First-principles data

| compound | symmetry | case | experiment | theory | remark | result |
|---|---|---|---|---|---|---|
| Rh3Sn7 | Im-3m | neutral Rh-on-Sn antisite (7-fold site), 40-atom cell | - | r2SCAN | - | density of states within about 0.4 eV of the Fermi energy 0.364 states/eV per atom |
| Ca2Co3O8 | C2/m | Ru substituting for Co (site 1 of 2), 1 in 6 | - | mTASK | - | density of states within about 0.4 eV of the Fermi energy 0.238 states/eV per atom; spin polarization near the Fermi level -34.59 %; net spin magnetic moment per cell 22.95 μ_B; max. atomic spin moment m_s 3.290 μ_B |
| monoclinic Sc4SbTe3S | Cm, No. 8 | - | - | SG4 | - | density of states within about 0.4 eV of the Fermi energy 0.339 states/eV per atom |
| rutile SnO2 | P42/mnm | - | band gap = 3.6 eV (n-type) | DD-r²SCANH | - | calculated widest band gap in the vicinity of the Fermi level 4.020 eV; calculated HOMO-LUMO energy gap ΔE_HL 4.020 eV |
| cubic H8N2ClF | F-43m, No. 216 | - | - | rVV10 | doubtful: the cell and its end members may not have kept one structure | excess enthalpy over a mechanical mixture of P-43m H4NF and P-43m H4NCl 42.57 meV atom⁻¹ |
| YFeSi | P4/nmm | - | - | r2SCAN | - | density of states within about 0.4 eV of the Fermi energy 0.773 states/eV per atom |
| hexagonal Ba4IrCuZn2 | P-6m2, No. 187 | - | - | PBEsol | - | bulk modulus B_0 19 GPa |
| thortveitite-type scandium pyrogermanate | - | substitutional silver impurity at the scandium site, Ag doping level: 12.5% | - | HSE06 | - | calculated widest band gap in the vicinity of the Fermi level 3.674 eV; calculated HOMO-LUMO energy gap ΔE_HL 1.917 eV |
| orthorhombic Cs2PdS2 (010) | Immm, No. 71 | thickness t = 7.4 Å | - | HSE12s | - | electron affinity (EA) 1.99 eV |
| CoPS3 | C2/m | - | - | LDA | - | density of states within about 0.2 eV of the Fermi energy 0.537 states/eV per atom |
| rhombohedral Pb4CdSTe4 | R-3m, No. 166 | - | - | HSE06 | - | calculated energy band gap 0.88 eV |
| Mg2Rh | P-62m | - | - | r²SCAN+SOC | - | density of states within about 0.4 eV of the Fermi energy 0.327 states/eV per atom |
| ScPt2Zn | P4/mmm | - | - | vdW-DF | - | mean atomic volume 17.0 Å^3/atom |
| orthorhombic Hf2Ir5Pt | Pbam, No. 55 | neutral vacancy on the iridium sublattice (site 1 of 3), 32 atoms per supercell, pure elements as reference | - | r2SCAN | - | formation enthalpy 2.90 eV |
| Ti2GaC MAX phase | P6_3/mmc, No. 194 | substitutional antimony impurity at the gallium site, site fraction 1/8 | - | PBEsol | - | density of states within about 0.4 eV of the Fermi energy 0.351 states/eV per atom |
| monoclinic Ge2SbTe4 (110) | C2/m, No. 12 | thickness t = 11.6 Å | - | PBEsol | - | surface formation energy 0.31 J/m2 |